Simulation summary

The (411) surface plane of Zr₃P (space group #86) was studied in r²SCAN, where its surface formation energy equals 1.9 J/m².
Mg4Te3Se (space group P-4m2) (temperature: 300, mass of: Mg, mass: 112.4) was studied in Boltzmann equation in r2SCAN, with Mg's mass set to 112.4, where its Tr(κ_ph)/3 at room temperature from the phonon Boltzmann equation at the r2SCAN level, with one atomic species assigned a different mass equals 6.84 W/m-K, its lattice thermal conductivity along the most conductive direction at room temperature (BTE, r2SCAN, atomic mass of one element changed) equals 7.18 W/m-K, its κ_lat along the lowest-conductivity axis (T = 300 K, BTE, r²SCAN, mass of one atomic species changed) equals 6.16 W/m-K, its lattice thermal conductivity anisotropy κ_max/κ_min at room temperature with one element's mass changed (BTE, r2SCAN) equals 1.16, its isotopically pure average lattice thermal conductivity at room temperature (r2SCAN, BTE, one element's mass changed) equals 7.10 W/m-K and its mean relative phonon linewidth at room temperature (BTE, r2SCAN, one element's mass changed) equals 1.16 %.
Sc₄Ni₂InSi₄ (space group #12) was studied in r²SCAN, where its theoretical density equals 4.81 g/cm3, its energy above the convex hull of competing phases equals -8 meV atom⁻¹, its E_coh per atom equals 5.06 eV/atom and its electronic density of states at the Fermi level N(E_F) equals 0.31 per eV per atom.
Within phonons alone in r2SCAN, at 300 K, CaRhCu (space group Imma) is found to have an electron λ_mfp (300 K, r2SCAN) of 5.5 nm.
Within r²SCAN, YMg₃Ga₂ (space group #71) is found to have a bulk modulus B of 54 GPa.
TiGe₂O₆ (space group #136) was studied in r2SCAN+U+rVV10, where its theoretical density equals 5.53 g/cm3 and its energy above the convex hull of competing phases equals 28 meV atom⁻¹.
Hg₂ZnSe₃ (space group #9) was studied in r2SCAN+rVV10, where its theoretical density equals 7.33 g/cm3, its energy above the convex hull of competing phases equals 23 meV atom⁻¹ and its E_coh per atom equals 2.30 eV/atom.
ilmenite-type NaNbO₃ was studied in optB86b-vdW, where its theoretical density equals 4.23 g/cm3 and its energy above the convex hull of competing phases equals -46 meV atom⁻¹. Measurements on NaNbO3 (lueshite, Pbcm) find a density of 4.575 g/cm³ (X-ray density).
MnFeCo₂ (space group #123) was studied in r2SCAN, with independent particles, where its extinction coefficient k of the film at 193 nm equals 1.83 and its film RI at 193 nm equals 0.95.
Within r²SCAN, Sr2GaTaO6 (space group I4/m) is found to have a lattice contribution to the thermal conductivity at room temperature, maximized over direction (Boltzmann equation, r2SCAN functional) of 5.02 W/m-K.
Within isotropic Eliashberg theory in r2SCAN, La2Pt (space group R-3m) is found to have an isotropic Eliashberg T_c (r2SCAN) of 2.0 K.
Within full matrix elements in PBEsol, on HSE06's bands, AgMg₂AlTe₄ (space group #121) (carriers: electrons) is found to have a mobility of electrons from a full-matrix-element calculation of 660 cm2/V·s.